[r2SCAN (VASP, relaxed, arrangements: 3)] Si hopping along O-C(for Si⁴⁺)-O at a Si(110)/SiO2 interface, model B (around 1: Si-O-Si 123° and 124°): E_form vs. the atom in crystalline Si = 2.03 eV, total-energy change for the migration step = -0.446 eV
[hybrid DFT (HSE06)] C jump along Si(+1)-Si(+1)-O at the SiO2/Si(110) interface strained by -5.0% (model D, entry 20: 2.33 Å Si-Si bond, 130° Si-O-Si angle): E_form vs. the atom in crystalline Si = 0.389 eV, activation energy for migration = 3.78 eV
[DFT (r2SCAN)] Ga-doped a-Ti0.50(Si,Ge)0.50/Si0.5Ge0.5 contact sample 4 (dopant on Si site 1, plane 3, coordination: 3 Ge + 1 Si): ΔV on dopant incorporation = -1.43 Å3, residual ΔE after dopant removal = 0.00063 eV, abs(ΔV) remaining after removal of the dopant = 0.52 Å3
[LDA (CP2K, on a learned potential's structure)] Σ3(112) grain boundary in W with S at interstitial site 1 and substitutional O at the loose site, in a 2-fold supercell: specific GB resistivity γ = 1.748 fΩ m²
[PET-MAD (a learned potential)] a (10-11) grain boundary in Ru with F in hole 1 and Si for its tight atom: energy of segregation per defect = -0.656 eV, grain boundary formation energy = -1.20 J m-2, volume expansion per unit boundary area = 2.15 Å
[r2SCAN (our DFT code, on a learned potential's structure)] Cu Σ27(115) GB with a compressed-site vacancy (3× supercell): specific GB resistivity γ = 0.1123 fΩ m²
[r2SCAN (VASP, relaxed)] Sb substituting for Ge in plane 4 (site 1, 4 Ge neighbors) at the a-Ti0.50Ge0.50/Ge interface, sample 2: dopant segregation energy referenced to the bulk = -0.375 eV, ΔSBH for electrons = -0.600 eV, ΔV on dopant incorporation = 9.91 Å3
[a tunnelling model on r2SCAN (VASP, relaxed)] B-doped a-Ti0.50Si0.50/Si contact (wide-cell sample 7, dopant on Si site 8 in plane 4, with 4 Si neighbors): common logarithm of the specific contact resistance ρc in Ω·cm² = -9.25
[a tunnelling model on r2SCAN (VASP, relaxed)] As for Si in plane 5 (site 1, with 1 Ge and 3 Si as neighbours) at a contact of amorphous Ti0.33(Si,Ge)0.67 on Si0.5Ge0.5, sample 4: common logarithm of the specific contact resistance ρc in Ω·cm² = -9.54
[the mean of r2SCAN and BEEF-vdW] O2 on a one-atom-thick Re overlayer on Ir(111) (strained by -3.5%, O adatoms at 1/2 ML): O2 dissociation barrier = 0.20 eV, dissociative adsorption energy of O2 = -5.55 eV, WF before O2 adsorption = 6.00 eV
[r2SCAN (CP2K, on a learned potential's structure)] a Σ5(210) grain boundary in Ir with P in hole 1 and B in hole 2, in a 2-fold cell: specific GB resistivity γ = 0.6733 fΩ m²
[PET-MAD (a learned potential)] Σ13(320) GB of Ir (V_Ir at the tightly packed site): energy of segregation per defect = -0.595 eV, grain boundary formation energy = 2.34 J m-2, volume expansion per unit boundary area = 0.510 Å
[PET-MAD (a learned potential)] a (10-12) grain boundary in Ru with Cl for its tight atom: energy of segregation per defect = -1.04 eV, volume expansion per unit boundary area = 0.806 Å
[r2SCAN (VASP, relaxed)] P for Si in plane 5 (site 1, with 4 Si as neighbours) at a contact of amorphous Ti0.50Si0.50 on Si, sample 14: dopant segregation energy referenced to the bulk = -0.33 eV, ΔSBH for electrons = -0.718 eV, ΔV on dopant incorporation = -1.74 Å3
[kinetic Monte Carlo on BEEF-vdW (Quantum ESPRESSO, hop ceiling: 10)] O/Ru(1 ML)/Pt(111) (30 L O2 dosed at 400 K): coverage of adsorbed oxygen = 0.71 ML
[PET-MAD (a learned potential)] Σ27(552) grain boundary in Mo with O in hole 3 and its roomy atom taken out and S for its tight atom: energy of segregation per defect = -1.92 eV, volume expansion per unit boundary area = 0.904 Å